DFT results

[r²SCAN] brookite TiO2 (Pbca), +2.25% shear strain between [100] and [001] (remark: without LO-TO splitting): highest optical phonon frequency at Γ = 861 1/cm; vs experiment: unstrained TiO2 (rutile, P42/mnm): highest zone-centre phonon = 826 cm⁻¹ (Raman-active B2g mode)
[HSE06] tetragonal Mo3Ge (#123): cell volume per atom = 15.0 A^3/atom